{"compound": "gaseous SnBr3I", "system": "name: tribromoiodotin", "method": "ωB97X-D3(BJ)", "distance between the central Sn atom and a coordinating Br atom [Å]": 2.428, "tin–iodine distance [Å]": 2.601, "smallest Br–Sn–Br bond angle [deg]": 108, "max. bond angle Br-Sn-Br [deg]": 109, "smallest Br–Sn–I valence angle [deg]": 110, "maximum bond angle θ(Br-Sn-I) [deg]": 111}